{"compound": "amorphous Ga-Zn oxide (Ga:Zn = 1:2)", "system": "Ga atom (bonded to 4 O at 1.82 to 1.87 Å), defect-free, quenched sample 3", "method": "r2SCAN meta-GGA", "remark": "such values missed their lab check; a learned potential made the glass; the sign means little, as η is near 1", "quadrupole coupling C_Q of ⁷¹Ga [MHz]": -17.6, "field-gradient asymmetry η": 0.97}
{"compound": "a-In-Ga-O (cation ratio In:Ga = 1:5)", "system": "Ga atom (bonded to 5 O; 3.51 Å from the defect) at interstitial H (charge -1; as a hydroxyl; nearest metals Ga at 2.3 Å, Ga at 2.6 Å, In at 2.7 Å, Ga at 2.8 Å and Ga at 3.1 Å)", "method": "HSE06 on r2SCAN geometries", "remark": "such values missed their lab check; a learned potential made the glass; metals trap two of the electrons, and in HSE06 such forms are almost never as stable as charge +1", "quadrupole coupling C_Q of ⁷¹Ga [MHz]": -11.0}
{"compound": "amorphous Ga2O3", "system": "Ga atom (bonded to 5 O at 1.87 to 2.06 Å), defect-free, quenched sample 7", "method": "r2SCAN meta-GGA", "remark": "such values missed their lab check; a learned potential made the glass", "quadrupole coupling C_Q of ⁷¹Ga [MHz]": -19.9, "field-gradient asymmetry η": 0.22}
{"compound": "amorphous Ga-Zn oxide (Ga:Zn = 5:1)", "system": "Ga atom (neighbours O at 1.86, 1.95, 1.98 and 2.25 Å; H at 1.55 Å; nearest metal Ga at 3.02 Å; 1.55 Å from the defect) at an O vacancy holding one H (charge -1; as H on metal; the missing O was bonded to 3 Ga; nearest metals Ga at 1.9 Å, Ga at 2.0 Å, Ga at 2.5 Å, Ga at 2.9 Å and Zn at 3.0 Å)", "method": "r2SCAN meta-GGA", "remark": "such values missed their lab check; a learned potential made the glass; metals trap two of the electrons; includes a lasting rearrangement of the glass", "quadrupole coupling C_Q of ⁷¹Ga [MHz]": -37.0, "field-gradient asymmetry η": 0.51}
{"compound": "a-InGaZnO (In:Ga:Zn = 1:1:2)", "system": "Ga atom (bonded to 4 O; 3.48 Å from the defect) at interstitial H (charge -1; as H on metal; nearest metals Zn at 1.6 Å, Ga at 1.7 Å, Ga at 3.5 Å, In at 3.5 Å and In at 3.6 Å)", "method": "HSE06 on r2SCAN geometries", "remark": "such values missed their lab check; a learned potential made the glass; usually not the lowest form at this charge", "quadrupole coupling C_Q of ⁷¹Ga [MHz]": 20.3}
{"compound": "a-Ga-Zn-O (cation ratio Ga:Zn = 1:1)", "system": "Ga atom (bonded to 5 O; 3.78 Å from the defect) at an O vacancy holding one H (charge +1; as H on metal; the missing O was bonded to 2 Ga and 1 Zn; nearest metals Ga at 1.8 Å, Ga at 2.7 Å, Zn at 3.0 Å, Zn at 3.5 Å and Ga at 3.6 Å)", "method": "r2SCAN meta-GGA", "remark": "such values missed their lab check; a learned potential made the glass", "quadrupole coupling C_Q of ⁷¹Ga [MHz]": -20.0, "field-gradient asymmetry η": 0.47}
{"compound": "a-Ga-Zn-O (cation ratio Ga:Zn = 2:1)", "system": "Ga atom (bonded to 4 O; 3.27 Å from the defect) at an O vacancy (charge +2; the missing O was bonded to 3 Ga; nearest metals Ga at 2.5 Å, Ga at 3.3 Å, Zn at 3.3 Å, Zn at 3.4 Å and Ga at 3.5 Å)", "method": "LAK on r2SCAN geometries", "remark": "such values missed their lab check; a learned potential made the glass; includes a lasting rearrangement of the glass", "quadrupole coupling C_Q of ⁷¹Ga [MHz]": -19.9}
{"compound": "a-In-Ga-O (cation ratio In:Ga = 1:2)", "system": "Ga atom (bonded to 4 O; 3.89 Å from the defect) at interstitial H (charge +1; as a hydroxyl; nearest metals Ga at 2.3 Å, In at 2.6 Å, In at 2.6 Å, Ga at 2.7 Å and Ga at 2.7 Å)", "method": "LAK on r2SCAN geometries", "remark": "such values missed their lab check; a learned potential made the glass", "quadrupole coupling C_Q of ⁷¹Ga [MHz]": 17.6}
{"compound": "a-In-Ga-O (cation ratio In:Ga = 1:1)", "system": "Ga atom (bonded to 4 O; 3.83 Å from the defect) at an O vacancy (charge 0; the missing O was bonded to 3 Ga; nearest metals Ga at 1.5 Å, Ga at 1.6 Å, Ga at 2.4 Å, In at 3.4 Å and Ga at 3.4 Å)", "method": "HSE06 on r2SCAN geometries", "remark": "such values missed their lab check; a learned potential made the glass", "quadrupole coupling C_Q of ⁷¹Ga [MHz]": 13.9}
{"compound": "a-InGaZnO (In:Ga:Zn = 2:3:1)", "system": "Ga atom (bonded to 5 O; 2.51 Å from the defect) at an O vacancy holding two H (charge +2; as one H on metal and a hydroxyl; the missing O was bonded to 2 In and 2 Ga; nearest metals Ga at 1.9 Å, Ga at 2.4 Å, In at 2.5 Å, In at 3.0 Å and In at 3.4 Å)", "method": "HSE06 on r2SCAN geometries", "remark": "such values missed their lab check; a learned potential made the glass", "quadrupole coupling C_Q of ⁷¹Ga [MHz]": 20.9}
{"compound": "a-InGaZnO (In:Ga:Zn = 3:2:1)", "system": "Ga atom (bonded to 5 O at 1.90 to 1.99 Å), defect-free, melt-quenched sample 8", "method": "HSE06 on r2SCAN geometries", "remark": "such values missed their lab check; a learned potential made the glass", "quadrupole coupling C_Q of ⁷¹Ga [MHz]": 21.0}
{"compound": "a-InGaZnO (In:Ga:Zn = 1:3:2)", "system": "Ga atom (bonded to 4 O at 1.85 to 1.88 Å), defect-free, melt-quenched sample 6", "method": "HSE06 on r2SCAN geometries", "remark": "such values missed their lab check; a learned potential made the glass", "quadrupole coupling C_Q of ⁷¹Ga [MHz]": -11.8}
{"compound": "a-In-Ga-O (cation ratio In:Ga = 2:1)", "system": "Ga atom (bonded to 5 O at 1.90 to 2.00 Å), defect-free, melt-quenched sample 7", "method": "r2SCAN meta-GGA", "remark": "such values missed their lab check; a learned potential made the glass", "quadrupole coupling C_Q of ⁷¹Ga [MHz]": 10.4, "field-gradient asymmetry η": 0.28}
{"compound": "amorphous In-Ga-Zn oxide (In:Ga:Zn = 1:3:6)", "system": "Ga atom (bonded to 4 O; 3.36 Å from the defect) at interstitial H (charge -1; as H on metal; nearest metals Zn at 1.6 Å, Zn at 1.8 Å, Zn at 2.6 Å, Ga at 2.9 Å and Ga at 3.4 Å)", "method": "r2SCAN meta-GGA", "remark": "such values missed their lab check; a learned potential made the glass; usually not the lowest form at this charge; includes a lasting rearrangement of the glass", "quadrupole coupling C_Q of ⁷¹Ga [MHz]": -10.6, "field-gradient asymmetry η": 0.80}
{"compound": "amorphous InGaZnO₄ quenched at 270 K/ps", "system": "Ga atom (neighbours O at 1.87, 1.87 and 1.91 Å; H at 1.51 Å; nearest metal In at 2.96 Å; 1.51 Å from the defect) at an O vacancy with one H 4.0 Å away (charge -1; as H on metal; the missing O was bonded to 2 In and 1 Ga; the metals nearest to the vacant site are Zn at 1.7 Å, In at 2.0 Å, In at 2.5 Å, Zn at 3.0 Å and Ga at 3.5 Å)", "method": "LAK on r2SCAN geometries", "remark": "such values missed their lab check; a learned potential made the glass; it may ionize in a larger cell; metals trap two of the electrons, and in HSE06 such forms are almost never as stable as charge +1", "quadrupole coupling C_Q of ⁷¹Ga [MHz]": -38.9, "field-gradient asymmetry η": 0.34}
{"compound": "amorphous In-Ga-Zn oxide (In:Ga:Zn = 2:1:2)", "system": "Ga atom (bonded to 5 O; to 4 O without the defect; 3.20 Å from the defect) at an O vacancy (charge 0; the missing O was bonded to 2 In and 1 Ga; nearest metals In at 1.5 Å, In at 2.0 Å, Ga at 2.1 Å, Ga at 3.2 Å and Zn at 3.4 Å)", "method": "r2SCAN meta-GGA", "remark": "such values missed their lab check; a learned potential made the glass", "quadrupole coupling C_Q of ⁷¹Ga [MHz]": 17.1, "field-gradient asymmetry η": 0.88}